DFT results

VRh in Cmmm, No. 65 was studied in LDA, where its electronic DOS in a window of about ±0.2 eV centered on the Fermi energy equals 0.811 states/eV per atom and its ⟨vF⟩ equals 2.820 10⁵ m/s. Within PBEsol, YScC in P2/m, No. 10 is found to have a formation energy per atom of -0.40 eV/atom. ordered Hf0.5Ti0.5MoN2 in P2/m, No. 10 was studied in HSE06 (remark: doubtful: it includes the strain energy of another functional's geometry), where its formation energy per atom equals -0.94 eV/atom. Within SevenNet-l3i5+D3(BJ) (machine-learned potential), CaIn2O4 in Cmcm, No. 63 (+1% (100) biaxial strain) is found to have a V/N of 13.0 Å3/atom.